First-principles data

At the MS2 level, tetragonal Hf$_{2}$Ni (I4/mcm, no. 140) (remark: doubtful: it includes the strain energy of another functional's geometry) shows an enthalpy of formation of -0.32 eV per atom.

At the r2SCAN+SOC level, tetragonal HfNb$_{2}$Si$_{2}$ (P4/mbm, no. 127) shows an enthalpy of formation of -0.81 eV per atom.

At the DFT-r2SCAN level, rhombohedral MgSc$_{4}$PtCu$_{2}$ (R-3m, no. 166) shows an enthalpy of formation of -0.50 eV per atom.

At the DFT-PBEsol level, PdIrTe3 (Cmc21) (remark: doubtful: two programs disagree under PBEsol) shows an enthalpy of formation of -0.31 eV per atom.

At the DFT-r2SCAN level, trigonal Ti$_{8}$Al$_{2}$CN$_{5}$ (P-3m1, no. 164) shows an enthalpy of formation of -1.53 eV per atom.

At the TM level, tetragonal Nb$_{2}$FePd (P4/mmm, no. 123) (remark: doubtful: it includes the strain energy of another functional's geometry) shows an enthalpy of formation of -0.15 eV per atom.

At the DFT-r2SCAN level, Rb2OsO4 (I-42m) shows an enthalpy of formation of -1.46 eV per atom.

At the DFT-HSE06 level, orthorhombic K$_{2}$PdS$_{2}$ (Cmc2$_{1}$, no. 36) shows an enthalpy of formation of -1.04 eV per atom.